First-principles data

- Si(100)-(2×1):Cl with one Cl on each dimer atom, etch step (*Si)2(*SiCl)SnCl + Cl(g) → Sn-Cl-Si, with the radical bridging the two atoms whose bond has parted (Cl• breaking the Sn-Si back bond, from the Sn side; Sn in place of the reacting Si atom), A = 1.18 nm² per surface cell: RPBE//r2SCAN+rVV10 (remark: r2SCAN+rVV10 missed its lab check on barriers; a barrierless path may exist; its electronic state is in doubt; other bonds change too; semilocal DFT tends to lower or remove radicals' barriers; the saddle may be that of another motion; without the halogen atom's spin-orbit coupling) TS energy relative to separated reactants 0.15 eV
- non-crystalline Si2N2O with functional groups at areal densities of 1.7 nm⁻² (NH2), 3.4 nm⁻² (OH) and 3.4 nm⁻² (NH), etch step (*NH)2(*O)SiF + HF(g) + NH3(g) → (*NH)2SiF2 + *OH + NH3(g) (HF breaking the Si-O back bond, with NH3 as the proton's relay), starting coordination of the Si site: 1 F at 1.59 Å + 1 O at 1.64 Å + 2 N at 1.69, 1.71 Å, scissile bond 1.64 Å, A_cell = 1.18 nm²: RPBE//r2SCAN+rVV10 (remark: r2SCAN+rVV10 missed its lab check on barriers; its edge-sharing tetrahedra may be unusually reactive; one patch of a glass that a learned potential made; one site of one small amorphous model; the surface is metastable, as it has a lower form) barrier height relative to the separated reactants 0.65 eV, reverse activation energy relative to the adsorbed products 0.91 eV
- hydroxylated α-Al2O3(0001) with 15.3 bridging OH/nm², reaction O-AlMe2* + O3 → O-AlMe(CH2-OOOH)* (oxidant's insertion; following O-H* + AlMe3 → O-AlMe2* + CH4; the grafted Al is bonded to one O and one OH of the surface), lateral cell area of 1.37 nm²: rev-vdW-DF2//r2SCAN+rVV10 (remark: not checked against measurements; a higher saddle may lie on the way; one determinant describes ozone poorly) transition state energy with respect to the isolated reactants 0.23 eV
- GeSe in the amorphous state, reaction Ge-Se + HCl → Ge-Cl + H-Se of one molecule with one Ge-Se bond, at one Ge–Se bond (2.41 Å) chosen for its low-lying transition state, where the attacked Ge has 1 Se and 3 Ge neighbors and the leaving Se has 2 Ge neighbors and a bond angle of 113°: rev-vdW-DF2 on r2SCAN+rVV10 geometries (remark: barely checked against measurements; a learned potential made the glass; probably about 0.2 eV too low, to judge by coupled cluster on molecules; the attacked bond doesn't fully break) energy of the activated complex relative to the free gas and the bare glass 0.13 eV, ΔE‡ relative to the molecule's lowest minimum beside the bond 0.69 eV
- amorphous silicon oxycarbide with 9% C and no H (modelled as Si42C10O64), reaction Si-O + CH3OH → Si-OCH3 + H-O of one molecule with one Si-O bond, at one 1.68 Å bond picked for a low product, with the attacked Si bonded to 3 O and 1 C, and the leaving O to 2 Si at an angle of 125° to the bond: rev-vdW-DF2 on r2SCAN+rVV10 geometries (remark: barely checked against measurements; the glass is a bond-switching model; probably about 0.2 eV too low, to judge by coupled cluster on molecules) energy of the activated complex relative to the free gas and the bare glass -0.26 eV, ΔE‡ relative to the molecule's lowest minimum beside the bond 0.31 eV
- Si4O5N2 in the amorphous state, reaction Si-N + H2 → Si-H + H-N of one molecule with one Si-N bond, N bound to 3 Si is displaced from Si with 2 O and 2 N ligands, at a single representative 1.73 Å bond forming Si–N–Si angles of 131° and 131°: PBE0-D3(BJ) on r2SCAN+rVV10 geometries (remark: barely checked against measurements; a learned potential made the glass; probably about 0.2 eV too low, to judge by coupled cluster on molecules; the attacked bond doesn't fully break; a higher saddle may lie on the way) energy of the activated complex relative to the free gas and the bare glass 2.47 eV, ΔE‡ relative to the molecule's lowest minimum beside the bond 2.62 eV
- hydroxyl-covered β-Ga2O3(010) surface bearing 5.8 terminal and 5.8 bridging OH groups nm⁻², reaction O-H* + In(NMe2)3 → O-In(NMe2)2* + HNMe2 (first ligand exchange), lateral cell area of 1.37 nm²: RPBE//r2SCAN+rVV10 (remark: r2SCAN+rVV10 missed its lab check on barriers; a barrierless path may exist) transition state energy with respect to the isolated reactants -0.20 eV, reverse activation energy from the adsorbed products 0.04 eV
- β-Si3N4(0001) with 6.0 NH2 and 6.0 NH per nm², etch step (*N)2(*NH)Si(CH3) + HCl(g) → (*N)2(*NH)SiCl + CH4(g) (HCl replacing CH3), 1.50 nm² cell: HSE06-D3(BJ)//r2SCAN+rVV10 (remark: r2SCAN+rVV10 missed its lab check on barriers; a higher saddle may lie on the way; the saddle may be that of another motion) barrier height relative to the separated reactants 1.02 eV, reverse activation energy relative to the adsorbed products 2.44 eV
- clean (001) facet of monoclinic WO3, reaction AlMe3 → AlMe2* + Me* (dissociative adsorption), lateral cell area of 1.08 nm²: HSE06-D3(BJ)//r2SCAN+rVV10 (remark: r2SCAN+rVV10 missed its lab check on barriers) transition state energy with respect to the isolated reactants -0.37 eV, reverse activation barrier with an intermediate as starting state 0.48 eV